We ran GGA-PBEsol on tetragonal LuGeTe [P4/nmm, #129] and found that its volume is 23.0 Å³/atom. We ran WC on tetragonal SiC [P4₂/mnm, #136] (+0.8% biaxial strain parallel to (001)) and found that its computed band gap is 1.97 eV. Experiment gives unstrained SiC (6H) a band gap of 3.0 eV (approximate value). We ran LDA on Zr8AgAuGa2 [P422] and found that its density of states within about 0.4 eV of the Fermi level is 1.209 states/eV per atom. We ran GGA-PBEsol on rhombohedral PbCdLi₂Br₆ [R3, #146] and found that its lowest optical phonon at the zone centre (negative if imaginary) is 46.87 cm⁻¹, its mean electronic relative permittivity is 4.550, its long-wavelength refractive index (mean over directions) is 2.133 and its birefringence (extraordinary less ordinary index) is -0.015. We ran SCAN on orthorhombic NbInO₄ [Cmcm, #63] (remark: doubtful: it includes the strain energy of another functional's geometry) and found that its energy of formation is -2.30 eV/atom. We ran PET-OMAD-S (machine-learned potential) on orthorhombic W₄Si₇Ge [Imm2, #44] and found that its energy of formation is -0.38 eV/atom. When monoclinic ScYC [P2/m, #10] (+0.8% strain applied along the [010] axis) is calculated with SCAN, the density of states within about 0.2 eV of the Fermi level is 0.768 states/eV per atom. When monoclinic Pt₃TeS₃Se₂ [Cm, #8] is calculated with r2SCAN+D3(BJ), the volume is 20.1 Å³/atom. When orthorhombic Ru₂WNbTa₂ [Cmmm, #65] (+1.5% strain applied along the [001] axis) is calculated with HSE06, the density of states within about 0.2 eV of the Fermi level is 0.422 states/eV per atom, the energy relative to the unstrained cell is 4.287 meV/atom and the uniaxial stress, positive in tension is 5.213 GPa. When cubic Ag₈B₃C [Pm3̄m, #221] is calculated with r2SCAN+rVV10, the density of states within about 0.4 eV of the Fermi level is 0.428 states/eV per atom. When B3AlP2Sb2 [P3m1] is calculated with MACE-MPA-0 (machine-learned potential), the bulk modulus is 96 GPa. When hexagonal NiCo₃Mo₂ [P6̄m2, #187] is calculated with r²SCAN (remark: without LO-TO splitting), the top optical phonon is 272 cm-1.